Simulation summary

Compound; Case; Method; Remark; Result
clean (0001) surface of ruthenium; "reaction [C5H14NSi]* + Ta(NMe2)5 → NMe2* + [C5H14NSi]Ta(NMe2)4* (Ta(NMe2)5 = pentakis(dimethylamido)tantalum) at a full inhibitor layer of (dimethylamino)trimethylsilane (bound by SiMe3(NMe2) → SiC5H14N* + ½ H2; 1.9 per nm²), less one molecule per cell,, 1.57 nm² supercell, gas pressure 10 Pa"; transition-state theory on r2SCAN+rVV10; "not checked against measurements; from a constrained structure, not a true saddle; the final products' energy is unknown; with estimated vibrations"; "log10(net TOF / s⁻¹) at 150 °C, without competing reactions -30.2; log10(net TOF / s⁻¹) at 250 °C, without competing reactions -25.2; log10(net TOF / s⁻¹) at 350 °C, without competing reactions -22.2"
a-SiO2 slab with 4.1 surface OH per nm²; reaction O-H* + SiH3(nBu) → O-SiH2(nBu)* + H2 (SiH3(nBu) = butylsilane), 1.45 nm² supercell, gas pressure 10 Pa; transition-state theory on ωB97M-V//r2SCAN+rVV10; "r2SCAN+rVV10 missed its lab check on sticking probabilities; one patch of a glass that a learned potential made; the slab has a lower form"; "log10(net TOF / s⁻¹) at 150 °C, without competing reactions -12.7; log10(net TOF / s⁻¹) at 250 °C, without competing reactions -10.7; log10(net TOF / s⁻¹) at 350 °C, without competing reactions -9.3; log10(net TOF / s⁻¹) at 450 °C, without competing reactions -8.2"